r2SCAN + T-matrix and Boltzmann transport gives Zn replacing In (Zn_In) in bixbyite indium sesquioxide (C2-symmetric In site, charge +3, 2 unpaired electrons, free-carrier scattering excluded, 1×10²⁰ defects cm⁻³) (remark: this method missed its lab check on dopants that give free carriers; the defect's scattering is probably a little low; leaves out scattering by the defect's spin or reorientation; rough, as an atom is too loosely held to be harmonic; sensitive to a small gap between the defect's levels) a reduction of the lattice thermal conductivity at 300 K of 40 % and an added thermal resistivity at 300 K of 49 m K/kW.

r2SCAN + T-matrix and Boltzmann transport gives an Ir substitutional (Ir_Si) in silicon (-1 charge state, 1 × 10²⁰ defects per cm³, excluding phonon scattering by free carriers) (remark: this method missed its lab check on dopants that give free carriers; rough, as its electronic state depends on the k-points) a reduction of the lattice thermal conductivity at 300 K of 77 % and an added thermal resistivity at 300 K of 20 m K/kW.